Computed values

sodium indium tungstate (NaInW2O8) in I-4 was studied in PBEsol (remark: doubtful: it includes the strain energy of another functional's geometry), where its formation energy equals -2.03 eV per atom.